Calculated properties

1. hexagonal Lu₂S (P6₃mc, No. 186): HSE06 D(E) averaged from about 0.2 eV below to about 0.2 eV above EF 0.699 states/eV per atom